DFT results

ZnHfO3 [R3c] | MACE-MPA-0 (machine-learned potential) (remark: doubtful) | elastic constant C44: 92.19 GPa | Poisson's ratio (Hill average): 0.299 | longitudinal speed of sound in a polycrystal: 6.134 km/s | transverse speed of sound in a polycrystal: 3.287 km/s | elastic Debye temperature: 476.5 K
fcc titanium, (110) surface plane, t_film = 14.3 Å | DFT (PBEsol) | density of states within about 0.2 eV of the Fermi level: 1.610 states/eV per atom